First-principles data

Pnnm Pd2B(110) on P21/m V2O5(001) by r²SCAN+rVV10 with HSE06 band edges (remark: this method failed a lab check: a barrier's change between two metals on one substrate) -> electron barrier 0.35 eV, hole barrier 2.48 eV
Ni(111) on ZrO2(001) (tetragonal zirconia structure) by r²SCAN+rVV10 with HSE06 band edges -> electron barrier 1.40 eV; vs experimental value: Ni on ZrO2 (cubic): Schottky barrier for electrons 2.04 eV (single crystal, (001) face, yttria-stabilised, about 0.5 monolayer Al at interface, from gap 5.80 eV minus hole barrier, XPS)
P-3m1 Sb2Te(0001) on P3121 BaZnO2(0001) by r²SCAN+rVV10 with HSE06 band edges (remark: this method failed a lab check: a barrier's change between two metals on one substrate) -> electron barrier 1.81 eV, hole barrier 2.17 eV
MgB2(0001)/InGaN2(100) [wurtzite (11-20)] by r²SCAN+rVV10 with HSE06 band edges (remark: this method failed a lab check: a barrier's change between two metals on one substrate) -> electron barrier -0.50 eV, hole barrier 2.09 eV
TaC/GaN(0001) by r²SCAN with HSE06 band edges (remark: this method failed its lab check) -> electron barrier 1.07 eV, hole barrier 2.08 eV
Ti/InAlP2(110) by r²SCAN with HSE06 band edges (remark: this method failed a lab check: a barrier's change between two contacts on one III–V crystal; this method failed a lab check: a barrier's change between two nitrides or other such compounds on Si or Ge) -> electron barrier 0.99 eV, hole barrier 1.24 eV
ErAs(100)/KNbO3(100) by r²SCAN+rVV10 with HSE06 band edges (remark: this method failed a lab check: a barrier's change between two metals on one substrate; 4f levels left out) -> electron barrier -0.02 eV, hole barrier 3.31 eV
VCoSi/AlGaAs2(001) by r²SCAN with HSE06 band edges (remark: this method failed its lab check) -> electron barrier 0.92 eV, hole barrier 0.82 eV
NiGe on CdSe(0001) by r²SCAN with HSE06 band edges (remark: this method failed a lab check: a barrier's change between two contacts on one III–V crystal; this method failed a lab check: a barrier's change between two nitrides or other such compounds on Si or Ge) -> electron barrier -0.01 eV, hole barrier 1.43 eV
TiIr/Ge(111) by r²SCAN with HSE06 band edges (remark: this method failed its lab check) -> electron barrier 0.53 eV, hole barrier 0.12 eV
Pd2B(110)/InGaP2(100) [zincblende (110)] by r²SCAN+rVV10 with HSE06 band edges (remark: this method failed a lab check: a barrier's change between two metals on one substrate) -> electron barrier 0.94 eV, hole barrier 0.84 eV
GaSb with an a-Si0.8Ga0.2O1.63N0.18 overlayer by r²SCAN with hybrid band edges (remark: a learned potential made the glass; this method failed its lab check) -> electron barrier 3.12 eV, hole barrier 4.104 eV
Zr/β-Ga2O3(010) by r²SCAN with HSE06 band edges (remark: this method failed its lab check) -> electron barrier 0.20 eV, hole barrier 3.99 eV
ScSe(100)/tetragonal ZrO2(001) by r²SCAN+rVV10 with HSE06 band edges (remark: this method failed a lab check: a barrier's change between two metals on one substrate) -> electron barrier 0.82 eV, hole barrier 4.87 eV
PrB6(111)/TeO3(0001) by r²SCAN+rVV10 with HSE06 band edges (remark: this method failed a lab check: a barrier's change between two metals on one substrate; 4f levels left out) -> electron barrier 0.18 eV, hole barrier 2.96 eV
Ti2Ga/GaP(100) by r²SCAN with HSE06 band edges (remark: this method failed its lab check) -> electron barrier 1.09 eV, hole barrier 1.15 eV
V2H/β-Ga2O3(100) by r²SCAN with HSE06 band edges (remark: this method failed its lab check) -> electron barrier 0.83 eV, hole barrier 3.35 eV
VRh/diamond(111) by r²SCAN with HSE06 band edges (remark: this method failed its lab check) -> electron barrier 3.88 eV, hole barrier 1.42 eV
YCo5/Si(100) by r²SCAN with HSE06 band edges (remark: this method failed its lab check) -> electron barrier 0.43 eV, hole barrier 0.69 eV
Ti5Te4(110)/SnNb2O6(100) by r²SCAN+rVV10 with HSE06 band edges (remark: this method failed a lab check: a barrier's change between two metals on one substrate) -> electron barrier 0.54 eV, hole barrier 1.94 eV
Hf on CdZnTe2(001) by r²SCAN with HSE06 band edges (remark: this method failed a lab check: a barrier's change between two contacts on one III–V crystal; this method failed a lab check: a barrier's change between two nitrides or other such compounds on Si or Ge) -> electron barrier 0.57 eV, hole barrier 0.91 eV
TiC(100) contact to ML antimonene by r²SCAN+rVV10 with HSE06 band edges (remark: this method failed a lab check: a barrier's change between two contacts, against spectra) -> electron barrier 0.84 eV, hole barrier 0.629 eV
Pt(111)/LaPO4(010) interface by r²SCAN+rVV10 with HSE06 band edges -> electron barrier 4.52 eV
PrMg2(110)/SiO2(100) [I-42d] by r²SCAN+rVV10 with HSE06 band edges (remark: this method failed a lab check: a barrier's change between two metals on one substrate; 4f levels left out) -> electron barrier 2.55 eV, hole barrier 5.27 eV